Computed values

Q: What does r2SCAN+U give for BaSrCu2O4 in P4/mmm?
A: The shortest Cu–O bond length is 1.98 angstrom, the shortest Sr–O bond length is 2.60 angstrom and the shortest Ba–O bond length is 2.76 angstrom.

Task: estimate the r²SCAN result for TlVO(SO4)2 in P212121.
Answer: shortest S–O bond length 1.44 angstrom, shortest V–O bond length 1.55 angstrom and shortest Tl–O bond length 2.69 angstrom

Q: What does r2SCAN+rVV10 give for KIn2UCl8 in P2/m?
A: The shortest U–Cl bond length is 2.51 angstrom, the shortest In–Cl bond length is 2.78 angstrom and the shortest K–Cl bond length is 3.10 angstrom.

Q: What does r²SCAN give for Pt2MnGe in Cmcm?
A: The shortest Pt–Ge bond length is 2.47 angstrom and the shortest Pt–Mn bond length is 2.78 angstrom.

Task: estimate the r2SCAN+rVV10 result for Sr3GeI8 in C222.
Answer: shortest Ge–I bond length 3.02 angstrom and shortest Sr–I bond length 3.21 angstrom

Q: What does r²SCAN give for V2Sb in I4/mmm?
A: The dNN(V–V) is 2.64 angstrom and the shortest V–Sb bond length is 2.81 angstrom.

Task: estimate the r²SCAN result for MnAg5Au6 in Immm.
Answer: shortest Mn–Au bond length 2.83 angstrom, shortest Ag–Au bond length 2.86 angstrom and dNN(Ag–Ag) 2.88 angstrom

Q: What does r²SCAN give for Li4RaN2 in I41/amd?
A: The shortest Li–N bond length is 1.94 angstrom and the shortest Ra–N bond length is 2.86 angstrom.

Task: estimate the r2SCAN+U+rVV10 result for CsHgNiCl6 in C2.
Answer: shortest Ni–Cl bond length 2.34 angstrom, shortest Hg–Cl bond length 2.51 angstrom and shortest Cs–Cl bond length 3.42 angstrom

Q: What does r²SCAN give for Mg2HfIr3 in Cmmm?
A: The shortest Hf–Ir bond length is 2.70 angstrom and the shortest Mg–Ir bond length is 2.70 angstrom.

Task: estimate the r²SCAN result for Rb4IrO4 in C2/m.
Answer: shortest Ir–O bond length 1.92 angstrom and shortest Rb–O bond length 2.79 angstrom

Q: What does r2SCAN+rVV10 give for Au(O2)F4 in P-1?
A: The dNN(O–O) is 1.15 angstrom and the shortest Au–F bond length is 1.92 angstrom.

Task: estimate the r²SCAN result for ScTiRuIr in F-43m.
Answer: shortest Sc–Ir bond length 2.72 angstrom, shortest Sc–Ru bond length 2.72 angstrom and shortest Ti–Ru bond length 2.72 angstrom

Task: estimate the r²SCAN result for SrHfRh2 in P4/mmm.
Answer: shortest Hf–Rh bond length 2.75 angstrom and shortest Sr–Rh bond length 3.21 angstrom

Task: estimate the r²SCAN result for SrPt2In in R-3m.
Answer: shortest Pt–In bond length 2.71 angstrom and shortest Sr–Pt bond length 3.09 angstrom

Q: What does r2SCAN+rVV10 give for C2H9ClFeN3O3S in P-1?
A: The shortest H–Cl bond length is 2.11 angstrom.

Q: What does r²SCAN give for Ba2Au4Ga3Ge in P-4m2?
A: The shortest Au–Ga bond length is 2.65 angstrom, the shortest Au–Ge bond length is 2.69 angstrom and the shortest Ba–Ga bond length is 3.46 angstrom.

Q: What does r²SCAN give for Na3MnTi2S6 in P-1?
A: The shortest Ti–S bond length is 2.43 angstrom, the shortest Mn–S bond length is 2.54 angstrom and the shortest Na–S bond length is 2.79 angstrom.

Q: What does r2SCAN+U+rVV10 give for CsCoMnCl6 in C2?
A: The shortest Mn–Cl bond length is 2.28 angstrom, the shortest Co–Cl bond length is 2.38 angstrom and the shortest Cs–Cl bond length is 3.41 angstrom.

Task: estimate the r2SCAN+rVV10 result for SrGdCuTe2Se in Cmcm.
Answer: shortest Cu–Se bond length 2.54 angstrom, shortest Cu–Te bond length 2.62 angstrom, shortest Gd–Se bond length 2.88 angstrom and shortest Sr–Se bond length 3.14 angstrom

Q: What does r²SCAN give for RaNb2Xe5F22 in Fmmm?
A: The shortest Nb–F bond length is 1.90 angstrom, the shortest Xe–F bond length is 2.01 angstrom and the shortest Ra–F bond length is 2.83 angstrom.

Q: What does r²SCAN give for Sr2YZn6 in P6/mmm?
A: The dNN(Zn–Zn) is 2.55 angstrom, the shortest Y–Zn bond length is 3.22 angstrom and the shortest Sr–Zn bond length is 3.28 angstrom.

Q: What does r2SCAN+rVV10 give for Cs3B3Se10 in P-1?
A: The shortest B–Se bond length is 2.04 angstrom and the shortest Cs–Se bond length is 3.58 angstrom.

Task: estimate the r2SCAN+rVV10 result for Ba2InAsS5 in Cmc21.
Answer: shortest As–S bond length 2.24 angstrom, shortest In–S bond length 2.44 angstrom and shortest Ba–S bond length 3.11 angstrom